Calculations on a single Cu adatom on a 1-ML pseudomorphic Ag overlayer on Ru(0001) with RPBE (remark: not checked against measurements; the added element's arrangement is assumed) yield a hopping diffusion barrier in the easiest direction of 0.030 eV.

With r2SCAN+rVV10, we obtain for a single Mo adatom on Co(0001) with Ag in a quarter of its top layer (remark: not checked against measurements; functionals disagree on its spin; the added element's arrangement is assumed) a hopping diffusion barrier in the easiest direction of 0.733 eV and a barrier for exchange with a surface atom of 0.943 eV.